Simulation summary

Crystal, Space group, Case, Theory, Result
BaCuSeF, No. 129, "Cl_F, 1 out of 8", SevenNet-l3i5+D3(BJ) (machine-learned potential), energy of substitution 2.8 eV
ordered AmAs0.75P0.25, No. 221, -, PBEsol, compression modulus 77 GPa